Computed values

Q: What does r²SCAN-D4//ωB97X-D3(BJ) give for the gas-phase dissociative electron attachment e⁻ + TiCp(NH2) → Ti(NH2)⁻ + Cp (remark: not checked against measurements)?
A: The Eth (thermochemical, 0 K) is 3.77 eV.

Task: estimate the transition-state theory on HSE06-D3(BJ)//r²SCAN+rVV10 result for the reaction Cl* + H* → HCl(g) (recombinative desorption) at neighbouring atoms of two dimers in one row (Si-Cl and Si-H) on H-terminated Si0.75Ge0.25(001)-(2×1) apart from the reaction site (surface supercell of 2.41 nm²) (remark: r2SCAN+rVV10 missed its lab check on barriers; a lower path may exist; one random arrangement of the alloy; the saddle may be that of another motion).
Answer: decadic logarithm of the kinetic constant for passing over the barrier, k in s⁻¹, at 400 °C -8.9, decadic logarithm of the kinetic constant for passing over the barrier, k in s⁻¹, at 600 °C -3.4, decadic logarithm of the kinetic constant for passing over the barrier, k in s⁻¹, at 800 °C 0.0 and decadic logarithm of the kinetic constant for passing over the barrier, k in s⁻¹, at 1000 °C 2.3

Task: estimate the DFT (r2SCAN) result for Si dangling bond back-bonded to two Si and one O near the interface of the HfO2/SiO2/Si(001) stack (0.5 Å into the Si from interface 4, the lower (001) face of Si against SiO2, total charge 0, reaction: Si-H + HCl → Si-Cl + H2) (remark: one path at one site in one model; only H's modes are counted, with one too many at the saddle; not checked against measurements).
Answer: ZPE correction to the forward barrier (H) -0.070 eV, ΔE_ZPE‡ (forward, D) -0.049 eV, zero-point correction to the reverse barrier with hydrogen -0.019 eV, zero-point contribution to the barrier of the back reaction with deuterium -0.013 eV, ΔE_ZPE (reaction, H) -0.051 eV and ZPE(final state) − ZPE(initial state), D isotope -0.036 eV

Task: estimate the PBEsol + defect scattering theory result for Al vacancy in Cu2Al3 (P-3m1) (the 1a Al site) (remark: not checked against measurements).
Answer: Δρ0,avg/c in the dilute limit 11.1 μΩ cm per at.%

Q: What does harmonic transition-state theory on rev-vdW-DF2 give for SiO* dissociation to O* and Si* on the Si-terminated (112) surface of tetragonal MoSi2 (remark: this method missed its lab check on barriers)?
A: The log10 kb (s⁻¹ per site, unit coverages) at 300 °C is 6.1 and the reactive sticking coefficient at 300 °C (log10) is 0.0.

Q: What does DFT (r2SCAN) give for an H atom (of a hydroxyl; nearest O at 0.985 and 1.95 Å; its O has Zn at 2.08 Å (which has 4 O), In at 2.18 Å (5 O), In at 2.35 Å (6 O)) at interstitial H (charge +1; as a hydroxyl; nearest metals In at 2.5 Å, In at 2.7 Å, Zn at 2.7 Å, In at 2.9 Å and In at 3.1 Å) in amorphous In-Ga-Zn oxide (In:Ga:Zn = 10:1:1) (remark: such values missed their lab check, which had only other elements; a learned potential made the glass)?
A: The quadrupolar coupling C_Q(²H) is 0.239 MHz and the quadrupolar asymmetry is 0.04.

Task: estimate the ωB97X-D3(BJ) result for gaseous CrF5⁻ (triplet, anion of: chromium pentafluoride).
Answer: Cr Hirshfeld charge 0.68 e, lowest net atomic charge on F from Hirshfeld population analysis -0.41 e, highest q_Hirshfeld among the F atoms -0.29 e, net Hirshfeld spin population at the Cr site 1.85, lowest spin population on an individual fluorine atom from Hirshfeld analysis 0.01 and highest F Hirshfeld spin population 0.07

Q: What does transition-state theory on r²SCAN+rVV10 give for the reaction O-[C6H15Si]* + MoCl5 → O-MoCl4* + [C6H15Si]Cl at a full inhibitor layer of (tert-butyl)(dimethylamino)dimethylsilane (bound by SiMe2(tBu)(NMe2) + H* → SiC6H15* + C2H7N; 2.1 per nm²), less one molecule per cell, on a-SiO2 with a surface OH coverage of 4.1 per nm² (1.45 nm² supercell, gas pressure 10 Pa) (remark: not checked against measurements; one patch of a glass that a learned potential made; the slab has a lower form; with estimated vibrations)?
A: The log10 of the forward prefactor in s⁻¹ at 400 °C, with the adsorbed state as the initial state is 13.2 and the log10 of the rate constant from the adsorbed state in s⁻¹ at 400 °C is -1.2.

Q: What does transition-state theory on r²SCAN+rVV10 give for the reaction Si-H + NH3 → Si-NH2 + H2 of one molecule with one Si-H bond in hydrogenated amorphous silicon nitride (SiN:H) with 20% H (modelled as Si44N62H26) (at one 1.48 Å bond picked for a low transition state, with the attacked Si bonded to H at 1.48, N at 1.78, N at 1.81 and N at 1.82 Å, and the leaving H to 1 Si) (remark: not checked against measurements; the glass is a bond-switching model; no tunnelling or back reaction)?
A: The log₁₀ A (pre-exponential factor A in s⁻¹, with zero-point correction, 25 °C) is 13.0, the log10 of the first-order rate constant in s⁻¹ at 400 °C for a molecule adjacent to the bond is 1.5, the reaction rate per bond at 400 °C in equilibrium with a gas reservoir at 1 bar (log10 of the value in s⁻¹) is -0.6, the log₁₀ A (pre-exponential factor A in s⁻¹, with zero-point correction, 400 °C) is 12.2, the log10 of the first-order rate constant in s⁻¹ at 900 °C for a molecule adjacent to the bond is 5.8 and the reaction rate per bond at 900 °C in equilibrium with a gas reservoir at 1 bar (log10 of the value in s⁻¹) is 2.1.

Q: What does transition-state theory on ωB97M-V//r²SCAN+rVV10 give for MoO2Cl2 adsorbed on a full inhibitor layer of hexamethyldisilazane (bound by SiMe3(NHSiMe3) + H* → SiC3H9* + SiC3H11N; 2.7 per nm²) on a-Al2O3 with a surface OH coverage of 7.2 per nm² (supercell area of 1.11 nm²) (remark: not checked against measurements; one patch of a glass that a learned potential made; the slab has a lower form; with estimated vibrations)?
A: The common logarithm of k_des in s⁻¹ for the molecularly adsorbed species leaving intact at 250 °C is 12.7.

Task: estimate the r²SCAN+rVV10 result for the band of the scissor of NH2 bonded to Hf and Si (one mode per cell) at the reacting site after the step N-H* + Hf(NEtMe)4 → N-Hf(NEtMe)3* + HNEtMe on β-Si3N4(0001) covered with NH2 (6.0 nm⁻²) and NH (6.0 nm⁻²) (simulation cell of 1.5 nm²) (remark: not checked against measurements; the product may have lower forms).
Answer: infrared intensity per cell for polarization perpendicular to the surface 7.6 km/mol

Task: estimate the hybrid DFT (HSE06) result for a F_i center in diamond-cubic germanium (Fd-3m) (most favourable atomic arrangement for each defect charge).
Answer: change in charged-state formation energy at EF = VBM, q = +1, hydrostatic ΔV/V = -1.5% 127 meV, change in charged-state formation energy at EF = VBM, q = +1, hydrostatic ΔV/V = +1.5% -124 meV, formation energy relative to the unstrained crystal at +2% biaxial strain in the (001) plane, most stable orientation, defect charge +1, Fermi energy at the valence band edge -41 meV, ΔE_form (-1% strain, uniaxial stress ∥ [110], q = +1, EF at VBM, most stable orientation) 82 meV and ΔE_form (+1% strain, uniaxial stress ∥ [110], q = +1, EF at VBM, most stable orientation) -49 meV

Q: What does DFT (r2SCAN) give for an O atom (neighbours In at 2.10 Å (which has 4 O), Zn at 2.14 Å (5 O), In at 2.16 Å (5 O), Zn at 2.24 Å (5 O)) in amorphous In-Ga-Zn oxide (In:Ga:Zn = 5:1:6) (defect-free, quenched sample 2) (remark: not checked against measurements; a learned potential made the glass)?
A: The ΔEB(O 1s, initial state) with respect to the pristine-film O average is 0.28 eV.

Q: What does scalar-relativistic ωB97M-V give for an isolated Cr⁰–Rb⁰ atom pair (pair energy minus the sum of the isolated-atom energies, lowest state found) (remark: not checked against measurements)?
A: The E_int at R = 0.25 Å is 9282.8 eV, the E_int at R = 0.3 Å is 6120.3 eV, the E_int at R = 0.35 Å is 4171.2 eV, the E_int at R = 0.4 Å is 2851.1 eV, the E_int at R = 0.45 Å is 2021.3 eV and the E_int at R = 0.5 Å is 1483.9 eV.

Task: estimate the r²SCAN+rVV10 result for the reaction O-H* + SiMe3(NMe2) → O-SiMe3* + HNMe2 (SiMe3(NMe2) = (dimethylamino)trimethylsilane) on hydroxylated m-ZrO2(-111), bridging OH coverage 4.5 nm⁻² (supercell area of 1.33 nm²) (remark: not checked against measurements).
Answer: reaction energy before product desorption, relative to the separated reactants -1.48 eV, ΔEr for non-interacting reactants going to non-interacting products -1.01 eV and reaction energy for desorption of the gaseous product 0.47 eV

Task: estimate the r²SCAN+rVV10 result for the reaction SiH2(g) → SiH2* (addition to dangling bonds; the Si atom bridges the two sites) at the two atoms of one dimer (bare Si and bare Si) on adsorbate-free Si(001)-(2×1) (surface supercell of 2.36 nm²) (remark: not checked against measurements; a structure isn't fully relaxed).
Answer: energy change on going from the separated reactants to the product -3.72 eV

Task: estimate the B2GP-PLYP-D3(BJ)//ωB97X-D3(BJ) result for the gas-phase dissociation TeH(vinyl) → TeH + C2H3 (remark: not checked against measurements).
Answer: D_0 2.58 eV

Task: estimate the DFT (r2SCAN) result for a Na_Hf center in monoclinic hafnium(IV) oxide (net spin moment: 0 μB for charge -1, 1 μB for charge -2) (remark: one charge is never the lowest (negative U)).
Answer: ΔQ in the one-dimensional configuration coordinate diagram (-1/-2) 7.09 amu^½ Å and largest atom displacement on changing charge state, -1/-2 1.50 Å

Q: What does r²SCAN+rVV10//rev-vdW-DF2 give for C2H2* dissociation to 2 CH* on Ir(111) pre-covered with 16.5 Si atoms/nm² (A = 1.03 nm²) (remark: the same calculation in rev-vdW-DF2 missed its lab check on clean surfaces' barriers; the layer has a lower arrangement that the search missed; the surface itself rearranges; the layer is metastable; the clean surface's value is doubtful)?
A: The transition-state energy relative to that on the clean surface, both referenced to the gas phase is 0.96 eV.

Q: What does DFT (r2SCAN) give for F impurity at the bcc Mo Σ7 (321)[-111] symmetric tilt GB (one solute per 0.93 nm² of boundary area) (remark: not checked against measurements)?
A: The free surface segregation energy E_seg (bulk Mo substitutional reference, as-cleaved solute site, exothermic negative) is -5.96 eV.

Q: What does DFT (r2SCAN) give for an O atom (neighbours Zn at 1.97 Å (which has 3 O), Ga at 1.98 Å (5 O), Ga at 2.02 Å (5 O), In at 2.07 Å (5 O); 2.6 Å from the defect) at an O vacancy (charge +1; the missing O was bonded to 3 In and 1 Zn; nearest metals Zn at 1.8 Å, In at 2.2 Å, In at 2.4 Å, In at 2.5 Å and Zn at 3.0 Å) in non-crystalline InGaZnO4 (remark: not checked against measurements; a learned potential made the glass; this form is never the stable one in HSE06)?
A: The isotropic ¹⁷O hyperfine constant a_iso is -48.2 MHz, the ¹⁷O hyperfine principal value (smallest in magnitude) is -40.3 MHz, the ¹⁷O HFC tensor principal value of intermediate magnitude is -40.4 MHz and the principal value of A(¹⁷O) with the largest magnitude is -63.9 MHz.

Task: estimate the transition-state theory on ωB97M(2)//PBE0-D3(BJ) result for the gas-phase reaction SeBr2 + H2O → SeBr(OH) + HBr (remark: not checked against measurements; the barrier from the reactants' complex may be much higher).
Answer: log10 of the pseudo-first-order rate coefficient (s⁻¹) at 200 °C under 100 Pa of the co-reactant -8.3, log10 of the pseudo-first-order rate coefficient (s⁻¹) at 300 °C under 100 Pa of the co-reactant -6.4 and log10 of the pseudo-first-order rate coefficient (s⁻¹) at 400 °C under 100 Pa of the co-reactant -5.1

Q: What does r²SCAN with HSE06 band edges give for a Fe_Ga center in β-gallium sesquioxide (C2/m) (4i site, CN = 6 (O), mean d = 2.00 Å) (remark: the carriers may be the host's own; a charge may not be stable; such peaks were too low in GaN; this method missed its lab check on levels)?
A: The photoluminescence peak energy for radiative recombination of a conduction-band electron with the defect in charge state +2 is 2.76 eV.

Task: estimate the B3LYP-D4/C-PCM result for the sixth intermediate in the aqueous cleavage of the Si-N bond of Si(NH2)2(OH)-NHSiH3 (a cluster model of silicon nitride) by water (helped by H2PO4⁻) (3 further explicit waters, etchant at 1 mol/L, associative path; at this point: adduct).
Answer: Si–N distance to the leaving group 1.745 Å

Q: What does binary-encounter-Bethe (BEB) theory on Hartree-Fock orbitals with an ωB97M-V threshold give for gaseous TeF (name: tellurium monofluoride) (remark: not checked against measurements)?
A: The total electron impact ionisation cross-section at 70 eV is 5.54 Å², the total electron impact ionisation cross-section at 100 eV is 5.30 Å², the total electron impact ionisation cross-section at 200 eV is 4.16 Å², the total electron impact ionisation cross-section at 500 eV is 2.45 Å² and the total electron impact ionisation cross-section at 1000 eV is 1.49 Å².

Task: estimate the r²SCAN-D4/SMD//B3LYP-D4 result for the aqueous cleavage of the Zn-O bond of Zn(OH)(H2O)2-OGa(OH)2(H2O) (a cluster model of an oxide of In, Ga, Zn or Sn, such as IGZO or ITO) by HF2⁻ (3 further explicit waters, etchant at 1 mol/L, a path on which the metal first binds the new group) (remark: this method missed its lab check; the metal has fewer neighbors than in many solids, so may react far more easily than its film; the metal may hold too few waters; ωB97M-V's barriers on metals are below measured ones; forms with a further bridge, which can be much lower, were left out).
Answer: Gibbs free energy barrier at 25 °C (largest rise from the reactants or any preceding minimum) 12.9 kJ/mol and decadic logarithm of the Eyring–Polanyi rate per bond in s⁻¹ at 25 °C with etchant at 1 mol dm⁻³ 10.5

Q: What does r²SCAN+rVV10 give for Li adatom on free-standing monolayer InSe (remark: depends on the cell's size; not checked against measurements)?
A: The binding energy of the free neutral atom to the sheet (positive if bound) is 1.82 eV.

Task: estimate the r²SCAN+rVV10//rev-vdW-DF2 result for the surface reaction Co(CH3)Cl(ads) + H(ads) → CoCl(ads) + CH4(ads) on Co(0001) (remark: this method puts whole depositions too far uphill).
Answer: surface reaction energy ΔE, each adsorbate in its own cell 0.18 eV

Q: What does BEEF-vdW on rescaled rev-vdW-DF2 geometries give for one Mo atom filling a monovacancy 4.2 Å beneath the Ru(0001) surface (remark: the same calculation in rev-vdW-DF2 missed its lab check on pure metals)?
A: The substitution energy of Mo for Ru relative to bulk Mo and bulk Ru is -0.22 eV.

Q: What does r²SCAN on HSE06 geometries give for the F_C-P_Si associate in 4H-carborundum (4H polytype, charge +1, spin 1/2, on the hexagonal site of Si and the quasi-cubic site of C, about C1 symmetry, nucleus: Si with 3 C at 1.86 to 1.88 Å, with the most spin)?
A: The integrated spin magnetization in the atom's Voronoi volume is 0.437 electrons.

Q: What does TASK give for an O vacancy near the interface of amorphous Al2O3 on amorphous InGaZn4O7 (5.1 Å into the amorphous Al2O3 from interface 2, at a site bonded to 3 Al) (remark: one site in one model; one charge is only metastable; a lower structure may be missing; the same calculation in HSE06 missed its lab check)?
A: The (+2/+1) charge transition level above the VBM of amorphous InGaZn4O7 is 3.78 eV and the (+2/0) charge transition level above the VBM of amorphous InGaZn4O7 is 3.31 eV.

Q: What does r²SCAN+rVV10 on rescaled r²SCAN geometries give for the bound B–vacancy pair, with the vacancy on the Ti site, in titanium(IV) carbide (Fm-3m) (remark: not checked against measurements; the lone vacancy reconstructs, with host C displaced off the lattice sites)?
A: The base-10 logarithm of the number of vacancies per host atom needed to bind half of the boron atoms at 100 °C is -43.8, the base-10 logarithm of the number of vacancies per host atom needed to bind half of the boron atoms at 400 °C is -24.6 and the base-10 logarithm of the number of vacancies per host atom needed to bind half of the boron atoms at 800 °C is -15.7.